{"compound": "hcp Ru", "space_group": "P6_3/mmc, #194", "system": "+0.75% uniaxial strain along [11-20]", "method": "DFT (LDA)", "density of electronic states g(E) within roughly 0.2 eV on either side of the Fermi level [states/eV per atom]": 0.772, "average Fermi velocity [10⁵ m/s]": 6.734, "E(ε) − E(0) [meV per atom]": 1.029, "uniaxial stress σ (positive in tension) [GPa]": 4.119}
{"compound": "Bi2CF2", "space_group": "P-3m1, #164", "method": "SevenNet-0 (machine-learned potential)", "bulk modulus B0 [GPa]": 36}
{"compound": "MgLa2SiSe6", "space_group": "R-3, #148", "method": "hybrid DFT (HSE06)", "heat of formation [eV/atom]": -1.41}
{"compound": "ScAgCu2F8", "space_group": "I-4, #82", "system": "+1.2% biaxial strain in the (001) plane", "method": "DFT-PBEsol", "total magnetic moment per atom [μ_B/atom]": 0.17}